Calculated properties

| crystal | symmetry | case | method | remark | principal ²⁷Al hyperfine value (smallest in size) [MHz] | principal ²⁷Al hyperfine value (middle in size) [MHz] | principal ²⁷Al hyperfine value (largest in size) [MHz] |
|---|---|---|---|---|---|---|---|
| 2H-aluminum nitride | - | Ga(Al)–Ca(Al) center, charge +1, spin 1, about C1 symmetry, nucleus: Al with 4 N at 1.85 to 1.90 Å, 1.9 Å from the atom with the most spin | HSE06 | the isotropic part lacks core polarization | -13.3 | -14.4 | -14.8 |
| α-aluminium oxide | No. 167 | V(O)–Hf(Al) center, charge -2, spin 1/2, about C1 symmetry, nucleus: Al with 3 O at 1.92 to 2.08 Å, 2.63 Å from the atom with the most spin | HSE06 | the isotropic part lacks core polarization | 268 | 270 | 318 |